First-principles data

compound & symmetry & method & result \\
\hline
InNi4Mg & F-43m & r²SCAN & ħω_p (intraband, unscreened) 4.50 eV; lowest plasmon frequency 12.24 eV; plasmonic figure of merit −ε′/ε″ at 633 nm 0.81; solar absorptance of an opaque sample 33 %; fraction of daylight transmitted by a 10-nm-thick film 31 %; absorptive part ε2 of the interband dielectric function averaged from 800 to 2500 nm 43 \\
Al2Ru3Ge & Cmmm & r²SCAN & ħω_p (intraband, unscreened) 6.38 eV; minimum Drude plasma frequency over polarization directions 5.59 eV; solar absorptance of an opaque sample 41 %; fraction of daylight transmitted by a 10-nm-thick film 50 %; absorptive part ε2 of the interband dielectric function averaged from 800 to 2500 nm 8.3 \\
TaZrCa2N4 & P2/m & r²SCAN & ħω_p (intraband, unscreened) 4.36 eV; minimum Drude plasma frequency over polarization directions 4.05 eV; lowest plasmon frequency 1.63 eV; above-plasmon transparency window width 0.96 eV; solar absorptance of an opaque sample 58 %; fraction of daylight transmitted by a 10-nm-thick film 87 % \\
TaNb4Se2S2 & C2/m & r²SCAN & ħω_p (intraband, unscreened) 3.25 eV; minimum Drude plasma frequency over polarization directions 2.76 eV; lowest plasmon frequency 22.01 eV; solar absorptance of an opaque sample 44 %; fraction of daylight transmitted by a 10-nm-thick film 24 %; bandwidth of hyperbolic dispersion 0.00 eV \\
Cd4K3F12 & Im-3 & r²SCAN & ħω_p (intraband, unscreened) 1.78 eV; lowest plasmon frequency 1.22 eV; above-plasmon transparency window width 5.88 eV; solar absorptance of an opaque sample 80 %; fraction of daylight transmitted by a 10-nm-thick film 99 %; absorptive part ε2 of the interband dielectric function averaged from 800 to 2500 nm 0.27 \\
Au3Mg5 & P63/mcm & r²SCAN & ħω_p (intraband, unscreened) 5.39 eV; minimum Drude plasma frequency over polarization directions 5.02 eV; lowest plasmon frequency 9.07 eV; plasmonic figure of merit −ε′/ε″ at 633 nm 1.7; solar absorptance of an opaque sample 18 %; fraction of daylight transmitted by a 10-nm-thick film 27 % \\
Th6Mn23-type Fe23Y6 & Fm-3m & r²SCAN & ħω_p (intraband, unscreened) 2.47 eV; lowest plasmon frequency 14.79 eV; solar absorptance of an opaque sample 43 %; fraction of daylight transmitted by a 10-nm-thick film 25 %; absorptive part ε2 of the interband dielectric function averaged from 800 to 2500 nm 40 \\
Au5PdCa6 & Cmmm & r²SCAN & ħω_p (intraband, unscreened) 6.10 eV; lowest plasmon frequency 10.72 eV; plasmonic figure of merit −ε′/ε″ at 633 nm 0.71; solar absorptance of an opaque sample 32 %; fraction of daylight transmitted by a 10-nm-thick film 44 %; bandwidth of hyperbolic dispersion 0.00 eV \\